First-principles data

crystal, system, functional, remark, result
"amorphous multicomponent oxide with In, Ga and Zn cations in a mole ratio of 5:1:3", "In atom (bonded to 6 O; 3.94 Å from the defect) at an O vacancy with one H 3.0 Å away (charge -1; as H on metal; the missing O was bonded to 1 Ga and 2 Zn; the metals nearest to the vacant site are Ga at 1.6 Å, Zn at 1.7 Å, Zn at 2.0 Å, Zn at 3.0 Å and Zn at 3.2 Å)", HSE06 on r²SCAN geometries, "such values missed their lab check, which had only other elements; a learned potential made the glass; it may ionize in a larger cell; metals trap two of the electrons, and in HSE06 such forms are almost never as stable as charge +1; the sign means little, as η is near 1", QCC C_Q for In-115 208 MHz
amorphous In-Zn-O with In:Zn = 2:1, "In atom (bonded to 5 O; 3.36 Å from the defect) at an O vacancy (charge 0; the missing O was bonded to 3 In; nearest metals In at 1.3 Å, In at 1.7 Å, In at 3.4 Å, Zn at 3.5 Å and In at 3.5 Å)", LAK on r²SCAN geometries, "such values missed their lab check, which had only other elements; a learned potential made the glass; the structure isn't a minimum in HSE06; it may ionize in a larger cell; includes a lasting rearrangement of the glass", QCC C_Q for In-115 -201 MHz
a-In2O3, "In atom (bonded to 5 O; to 6 O without the defect; 3.10 Å from the defect) at interstitial H (charge -1; as a hydroxyl; nearest metals In at 2.5 Å, In at 2.7 Å, In at 2.8 Å, In at 2.9 Å and In at 2.9 Å)", HSE06 on r²SCAN geometries, "such values missed their lab check, which had only other elements; a learned potential made the glass; it may ionize in a larger cell; metals trap two of the electrons, and in HSE06 such forms are almost never as stable as charge +1; includes a lasting rearrangement of the glass", QCC C_Q for In-115 229 MHz
amorphous In-Zn-O with In:Zn = 1:2, "In atom (bonded to 6 O; 3.78 Å from the defect) at interstitial H (charge -1; as H on metal; nearest metals Zn at 1.9 Å, In at 1.9 Å, Zn at 1.9 Å, Zn at 3.2 Å and Zn at 3.2 Å)", r2SCAN, "such values missed their lab check, which had only other elements; a learned potential made the glass; usually not the lowest form at this charge; includes a lasting rearrangement of the glass", QCC C_Q for In-115 -159 MHz; η (EFG) 0.22
amorphous In-Ga-O with In:Ga = 3:1, "In atom (bonded to 6 O; 2.64 Å from the defect) at interstitial H (charge -1; as a hydroxyl; nearest metals Ga at 2.3 Å, In at 2.6 Å, In at 2.8 Å, Ga at 3.0 Å and In at 3.3 Å)", LAK on r²SCAN geometries, "such values missed their lab check, which had only other elements; a learned potential made the glass; the structure isn't a minimum in HSE06; it may ionize in a larger cell; metals trap two of the electrons, and in HSE06 such forms are almost never as stable as charge +1; includes a lasting rearrangement of the glass", QCC C_Q for In-115 -218 MHz
amorphous In-Ga-O with In:Ga = 1:1, "In atom (bonded to 5 O at 2.12 to 2.16 Å), quenched structure 8, no defects", LAK on r²SCAN geometries, "such values missed their lab check, which had only other elements; a learned potential made the glass", QCC C_Q for In-115 277 MHz
amorphous In-Ga oxide (In:Ga = 2:1), "In atom (bonded to 6 O at 2.07 to 2.23 Å), defect-free, quenched sample 8", r²SCAN with semicore states, "such values missed their lab check, which had only other elements; a learned potential made the glass", QCC C_Q for In-115 177 MHz
amorphous In-Zn-O with In:Zn = 1:1, "In atom (bonded to 5 O; 3.28 Å from the defect) at an O vacancy (charge +2; the missing O was bonded to 2 In and 2 Zn; nearest metals Zn at 2.1 Å, Zn at 2.2 Å, In at 2.3 Å, In at 2.8 Å and In at 3.3 Å)", r2SCAN, "such values missed their lab check, which had only other elements; a learned potential made the glass", QCC C_Q for In-115 311 MHz; η (EFG) 0.63
"amorphous multicomponent oxide with In, Ga and Zn cations in a mole ratio of 1:4:1", "In atom (bonded to 5 O; to 4 O without the defect; 2.76 Å from the defect) at an O vacancy holding two H (charge +2; as one H on metal and a hydroxyl; the missing O was bonded to 1 In, 1 Ga and 1 Zn; nearest metals Ga at 2.0 Å, In at 2.2 Å, Zn at 2.2 Å, Ga at 3.2 Å and Ga at 3.8 Å)", r2SCAN, "such values missed their lab check, which had only other elements; a learned potential made the glass", QCC C_Q for In-115 190 MHz; η (EFG) 0.66
amorphous In-Zn oxide (In:Zn = 5:1), "In atom (with a share of the trapped electrons; neighbours O at 2.07, 2.15, 2.23 and 2.62 Å; H at 2.18 Å; nearest metal In at 2.97 Å; 1.72 Å from the defect) at an O vacancy holding one H (charge -1; as H on metal; the missing O was bonded to 4 In; nearest metals In at 1.7 Å, In at 2.4 Å, In at 2.4 Å, In at 2.8 Å and Zn at 3.4 Å)", HSE06 on r²SCAN geometries, "such values missed their lab check, which had only other elements; a learned potential made the glass; metals trap two of the electrons, and in HSE06 such forms are almost never as stable as charge +1", QCC C_Q for In-115 -304 MHz; η (EFG) 0.39
"amorphous multicomponent oxide with In, Ga and Zn cations in a mole ratio of 3:1:1", "In atom (bonded to 6 O; 3.69 Å from the defect) at an O vacancy with one H 2.8 Å away (charge -1; as H on metal; the missing O was bonded to 3 In; the metals nearest to the vacant site are In at 1.6 Å, In at 1.8 Å, In at 2.3 Å, In at 3.2 Å and Ga at 3.6 Å)", LAK on r²SCAN geometries, "such values missed their lab check, which had only other elements; a learned potential made the glass; it may ionize in a larger cell; metals trap two of the electrons, and in HSE06 such forms are almost never as stable as charge +1", QCC C_Q for In-115 -272 MHz
"amorphous multicomponent oxide with In, Ga and Zn cations in a mole ratio of 4:1:1", "In atom (bonded to 6 O; 2.58 Å from the defect) at interstitial H (charge -1; as a hydroxyl; nearest metals Zn at 2.3 Å, In at 2.6 Å, In at 2.6 Å, Zn at 2.9 Å and In at 3.0 Å)", LAK on r²SCAN geometries, "such values missed their lab check, which had only other elements; a learned potential made the glass; it may ionize in a larger cell; metals trap two of the electrons, and in HSE06 such forms are almost never as stable as charge +1", QCC C_Q for In-115 -154 MHz